First-principles data

When MgBe$_2$P$_2$ (P$\bar{3}$m1) is calculated with the Wannier-Mott model (on r2SCAN's masses and permittivity) (remark: by the Wannier-Mott model), the computed exciton binding energy included in the optical gap is 0.04 eV.